- InAs0.1875P0.8125/In0.5625Ga0.4375Sb on Al0.25Ga0.75Sb(110): HSE06 + spin-orbit coupling electron barrier from the first layer into the second 0.663 eV, computed first layer's gap 0.632 eV
- P6₃/mmc Ti(0001)/Fm3̄m YN(100) stack: r2SCAN+rVV10 shortest distance across 1.99 Å, interface dipole 2.11 eV
- P42/mnm TiO2(110) on P213 FeSi(110), fit 2: r2SCAN+rVV10 shortest distance across 1.63 Å
- W(110) on top of rock salt-structured TaN(001): r2SCAN+rVV10 contact angle 90.0 degrees, spacing 2.24 Å
- Fm3̄m LiH(100) on top of I4mm BaSrTi₂O₆(110) [perovskite (100)]: r2SCAN+rVV10 with HSE06 band edges valence offset (film less substrate) 1.92 eV, conduction offset (film less substrate) 2.58 eV
- rhombohedral LiN₃Ta₄ (R3̄m, No. 166): r²SCAN bulk modulus 192 GPa
- Fm3̄m PbF₂(111)/Fm3̄m PbS(111) stack: r2SCAN+rVV10 work of separation 0.339 J/m², shortest distance across 3.04 Å, interface dipole -0.0476 eV
- P2₁/m V₂O₅(001) on top of P6₃mc CdS(101̄0): r2SCAN+rVV10 with HSE06 band edges valence offset (film less substrate) -2.12 eV, conduction offset (film less substrate) -1.47 eV